With r²SCAN, we obtain for three-coordinate N bonded to three Ge atoms in place of a dangling-bond Ge near the GeO2/Ge(001) boundary (0.8 Å into the Ge from interface 1) (remark: one site in one model; shallow levels aren't counted) a stable charge state throughout the Ge band gap of 0.00 e.